Simulation summary

CsCuHfTe3 (space group P21/m) by r2SCAN+rVV10 -> calculated density 6.40 g cm⁻³, E_hull (compound itself excluded from the hull) -20 meV per atom, cohesive energy of the solid 4.11 eV/atom
KAg7Ta4Nb4O24 (space group I4mm) by hybrid DFT (HSE06) -> atomic volume 12.5 A^3/atom
TiNb4C4 (3 1 -2) (space group C2/m), slab: large by DFT (r2SCAN) -> ΔE_ads(CO) at the r²SCAN level -2.488 eV
Ag15CuCd8Si8S32 (1 1 -1) (space group P1) by DFT (r2SCAN) -> surface energy per unit area 0.23 J m⁻²
Sr3BiN (1 1 0) (space group Pm-3m) by DFT (r2SCAN) -> VBM depth below vacuum 1.84 eV
Ag2In2Te3Se (space group C2), Mg interstitial by r2SCAN+rVV10, against HSE06's band edges -> donor energy level below the bottom of the conduction band 0.08 eV, deepest defect energy level (above the VBM or below the CBM, whichever is closer) 0.08 eV
monoclinic Y2MoO6 by DFT (r2SCAN) -> self-trapped hole (STH) level above Ev 1.62 eV, self-trapping energy EST of a hole 0.55 eV
Mg3Ag2Hg (space group P4/mmm) by r2SCAN+rVV10 -> magnetic moment per atom 0.00 μ_B/atom
MnFe3Al4 (1 1 2) (space group I4/mmm) by DFT (r2SCAN) -> workfunction 4.40 eV
LuScSi (space group I4/mmm) by DFT (r2SCAN) -> calculated density 6.31 g cm⁻³, E_hull (compound itself excluded from the hull) 20 meV per atom, cohesive energy of the solid 5.01 eV/atom, density of states at the Fermi level 0.62 per eV per atom
Ni3B (space group Pnma), (121) surface, no spin by DFT (LDA) -> workfunction 5.40 eV
Al2SiTe (space group I-42d) by DFT (r2SCAN) -> computed bandgap 1.28 eV
CoSi4 (space group I4/mmm) by DFT (r2SCAN) -> calculated density 4.08 g cm⁻³, E_hull (compound itself excluded from the hull) 130 meV per atom, cohesive energy of the solid 4.79 eV/atom, density of states at the Fermi level 0.22 per eV per atom
Lu7Nb8VC16 (space group P-1), compare: mixture by RPBE -> electronic band gap from the Hammer–Hansen–Nørskov (RPBE) functional 0.00 eV
Hf2Te3 (space group R-3), O interstitial by r2SCAN+rVV10 -> O–host binding energy for a single guest atom 3.38 eV, relaxation volume Ω_rel of an interstitial oxygen atom 15.0 Å3, change in total cell magnetisation on addition of one oxygen atom 0.00 μB
Hf6RuMo11O48 (space group Cm) by r2SCAN+rVV10 -> atomic volume 15.0 A^3/atom